Computed values

hybrid DFT (HSE06) predicts that Ag3F2 (I4/mmm) has a calculated direct gap E$_{g}$^dir of 3.12 eV and a crystal density of 6.70 g/cm3.